Simulation summary

| Formula | Space group | System | Functional | Remark | Result |
|---|---|---|---|---|---|
| fluorite-type PtGa2 | - | averaged over orientations, single crystal with fully diffuse surfaces | r2SCAN + a Boltzmann size-effect model | not checked against measurements; its bulk resistivity comes from a calculation that missed its lab check | 295 K resistivity of a square nanowire, 5 nm × 5 nm cross-section 26.5 uOhm cm; 295 K resistivity of a square nanowire, 10 nm × 10 nm cross-section 18.4 uOhm cm; 295 K resistivity of a square nanowire, 20 nm × 20 nm cross-section 14.4 uOhm cm; 295 K resistivity of a square nanowire, 50 nm × 50 nm cross-section 12.1 uOhm cm |
| Li2AgSn | F-43m | (110) top surface, current in that plane and perpendicular to [1-10], single crystal with fully diffuse surfaces | r2SCAN + a Boltzmann size-effect model | not checked against measurements; its bulk resistivity comes from a calculation that missed its lab check | 295 K resistivity of a square nanowire, 5 nm × 5 nm cross-section 32.0 uOhm cm; 295 K resistivity of a square nanowire, 10 nm × 10 nm cross-section 20.7 uOhm cm; 295 K resistivity of a square nanowire, 20 nm × 20 nm cross-section 14.8 uOhm cm |
| CrB-type HfAl | - | (101) top surface, current along [10-1], single crystal with fully diffuse surfaces | r2SCAN + a Boltzmann size-effect model | not checked against measurements; its bulk resistivity comes from a calculation that missed its lab check | 295 K resistivity of a square nanowire, 5 nm × 5 nm cross-section 62.4 uOhm cm; 295 K resistivity of a square nanowire, 10 nm × 10 nm cross-section 44.5 uOhm cm; 295 K resistivity of a square nanowire, 20 nm × 20 nm cross-section 35.9 uOhm cm |
| alpha-NbPd3 | - | (001) top surface, current in that plane and perpendicular to [100], single crystal with fully diffuse surfaces | r2SCAN + a Boltzmann size-effect model | not checked against measurements; its bulk resistivity comes from a calculation that missed its lab check | 295 K resistivity of a square nanowire, 5 nm × 5 nm cross-section 29.8 uOhm cm; 295 K resistivity of a square nanowire, 10 nm × 10 nm cross-section 21.0 uOhm cm; 295 K resistivity of a square nanowire, 20 nm × 20 nm cross-section 16.2 uOhm cm |
| TaB | Cmcm | (110) top surface, current in that plane and perpendicular to [001], single crystal with fully diffuse surfaces | r2SCAN + a Boltzmann size-effect model | not checked against measurements; its bulk resistivity comes from a calculation that missed its lab check | 295 K resistivity of a square nanowire, 5 nm × 5 nm cross-section 35.2 uOhm cm; 295 K resistivity of a square nanowire, 10 nm × 10 nm cross-section 21.9 uOhm cm; 295 K resistivity of a square nanowire, 20 nm × 20 nm cross-section 15.1 uOhm cm |
| orthorhombic MgNiGe | Pnma | (101) top surface, current along [010], single crystal with fully diffuse surfaces | r2SCAN + a Boltzmann size-effect model | not checked against measurements; its bulk resistivity comes from a calculation that missed its lab check | 295 K resistivity of a square nanowire, 5 nm × 5 nm cross-section 30.4 uOhm cm; 295 K resistivity of a square nanowire, 10 nm × 10 nm cross-section 21.5 uOhm cm; 295 K resistivity of a square nanowire, 20 nm × 20 nm cross-section 16.9 uOhm cm |
| tetragonal SrAg2Si2 | I4/mmm | averaged over orientations, single crystal with fully diffuse surfaces | RPBE + a Boltzmann size-effect model | not checked against measurements; its bulk resistivity comes from a calculation that missed its lab check | 295 K resistivity of a square nanowire, 5 nm × 5 nm cross-section 43.5 uOhm cm; 295 K resistivity of a square nanowire, 10 nm × 10 nm cross-section 27.5 uOhm cm; 295 K resistivity of a square nanowire, 20 nm × 20 nm cross-section 19.3 uOhm cm; 295 K resistivity of a square nanowire, 50 nm × 50 nm cross-section 14.5 uOhm cm |
| fcc Cu | - | (001) top surface, current along [110], single crystal with fully diffuse surfaces | r2SCAN + a Boltzmann size-effect model | not checked against measurements | 295 K resistivity of a square nanowire, 5 nm × 5 nm cross-section 10.8 uOhm cm; 295 K resistivity of a square nanowire, 10 nm × 10 nm cross-section 6.51 uOhm cm; 295 K resistivity of a square nanowire, 20 nm × 20 nm cross-section 4.23 uOhm cm |
| MgCuSn | F-43m | (110) top surface, current in that plane and perpendicular to [1-10], single crystal with fully diffuse surfaces | r2SCAN + a Boltzmann size-effect model | not checked against measurements; its bulk resistivity comes from a calculation that missed its lab check | 295 K resistivity of a square nanowire, 5 nm × 5 nm cross-section 25.4 uOhm cm; 295 K resistivity of a square nanowire, 10 nm × 10 nm cross-section 15.9 uOhm cm; 295 K resistivity of a square nanowire, 20 nm × 20 nm cross-section 10.9 uOhm cm |
| V3PN | Cmcm | (011) top surface, current along [100], single crystal with fully diffuse surfaces | r2SCAN + a Boltzmann size-effect model | not checked against measurements; its bulk resistivity comes from a calculation that missed its lab check; the mean free path is too short for Boltzmann transport to be reliable | 295 K resistivity of a square nanowire, 5 nm × 5 nm cross-section 76.5 uOhm cm; 295 K resistivity of a square nanowire, 10 nm × 10 nm cross-section 66.7 uOhm cm; 295 K resistivity of a square nanowire, 20 nm × 20 nm cross-section 62.0 uOhm cm |
| Al | Fm-3m | averaged over orientations, single crystal with fully diffuse surfaces | PBEsol + a Boltzmann size-effect model | not checked against measurements | 295 K resistivity of a square nanowire, 5 nm × 5 nm cross-section 12.1 uOhm cm; 295 K resistivity of a square nanowire, 10 nm × 10 nm cross-section 7.23 uOhm cm; 295 K resistivity of a square nanowire, 20 nm × 20 nm cross-section 4.75 uOhm cm; 295 K resistivity of a square nanowire, 50 nm × 50 nm cross-section 3.25 uOhm cm |
| L12 TaRh3 | - | averaged over orientations, single crystal with fully diffuse surfaces | r2SCAN + SOC + a Boltzmann size-effect model | not checked against measurements; its bulk resistivity comes from a calculation that missed its lab check | 295 K resistivity of a square nanowire, 5 nm × 5 nm cross-section 28.7 uOhm cm; 295 K resistivity of a square nanowire, 10 nm × 10 nm cross-section 18.8 uOhm cm; 295 K resistivity of a square nanowire, 20 nm × 20 nm cross-section 13.6 uOhm cm; 295 K resistivity of a square nanowire, 50 nm × 50 nm cross-section 10.5 uOhm cm |
| cuprostibite (Cu2Sb) | - | (101) top surface, current in that plane and perpendicular to [010], single crystal with fully diffuse surfaces | r2SCAN + a Boltzmann size-effect model | not checked against measurements; its bulk resistivity comes from a calculation that missed its lab check | 295 K resistivity of a square nanowire, 5 nm × 5 nm cross-section 35.6 uOhm cm; 295 K resistivity of a square nanowire, 10 nm × 10 nm cross-section 23.2 uOhm cm; 295 K resistivity of a square nanowire, 20 nm × 20 nm cross-section 16.8 uOhm cm |
| cubic MgAg2In | Fm-3m | (110) top surface, current along [1-10], single crystal with fully diffuse surfaces | r2SCAN + a Boltzmann size-effect model | not checked against measurements; its bulk resistivity comes from a calculation that missed its lab check; the lattice has imaginary phonons at 295 K in one or more functionals | 295 K resistivity of a square nanowire, 5 nm × 5 nm cross-section 32.7 uOhm cm; 295 K resistivity of a square nanowire, 10 nm × 10 nm cross-section 19.2 uOhm cm; 295 K resistivity of a square nanowire, 20 nm × 20 nm cross-section 12.4 uOhm cm |
| orthorhombic RuSb | Pnma | (111) top surface, current along [1-10], single crystal with fully diffuse surfaces | r2SCAN + a Boltzmann size-effect model | not checked against measurements; its bulk resistivity comes from a calculation that missed its lab check | 295 K resistivity of a square nanowire, 5 nm × 5 nm cross-section 112 uOhm cm; 295 K resistivity of a square nanowire, 10 nm × 10 nm cross-section 94.4 uOhm cm; 295 K resistivity of a square nanowire, 20 nm × 20 nm cross-section 86.0 uOhm cm |
| L11 PtCu | - | averaged over orientations, single crystal with fully diffuse surfaces | r2SCAN + SOC + a Boltzmann size-effect model | not checked against measurements; its bulk resistivity comes from a calculation that missed its lab check | 295 K resistivity of a square nanowire, 5 nm × 5 nm cross-section 26.6 uOhm cm; 295 K resistivity of a square nanowire, 10 nm × 10 nm cross-section 15.5 uOhm cm; 295 K resistivity of a square nanowire, 20 nm × 20 nm cross-section 9.92 uOhm cm; 295 K resistivity of a square nanowire, 50 nm × 50 nm cross-section 6.54 uOhm cm |